Simulation summary

| formula | space group | method | result |
|---|---|---|---|
| IrCaAs | Cmcm, no. 63 | r2SCAN | DOS at the Fermi level 0.29 per eV per atom |
| InVP2O8 | C2/m, no. 12 | r2SCAN+U | P 3p orbital occupancy per atom 1.0; occupied P 3p band center relative to the valence band maximum -6.55 eV; O 2p orbital occupancy per atom 5.0; occupied O 2p band center relative to the valence band maximum -4.32 eV |